crystal  space group  case  functional  remark  result  measured
BaCu2SnSe4 (barium copper tin selenide)  Ama2  point defect Pb(Sn), sublattice concentration 1/4  HSE06 hybrid DFT  doubtful  calculated width of the largest electronic gap close to EF 1.229 eV  undoped BaCu2SnSe4 (orthorhombic, Ama2): band gap 1.72 eV
Zr6CoSe2  P31m  point defect Co(Zr)^{0} (14-fold site), 27-site supercell  r2SCAN meta-GGA  doubtful  density of electronic states g(E) within roughly 0.4 eV on either side of the Fermi level 0.642 states/eV per atom; spin polarisation of the electronic states near the Fermi level -2.34 %; total magnetic moment per cell 1.801 μ_B; maximum local spin moment 1.775 μ_B  -
Pd6AuIn5  Immm  -  r2SCAN meta-GGA  -  E_f -0.53 eV/atom  -
ordered AlP0.875As0.125  Amm2  point defect Pb(Al) (site 6 of 6), sublattice concentration 1/16  PET-OMat-S+D3(BJ) (machine-learned potential)  -  energy of substitution 2.13 eV  -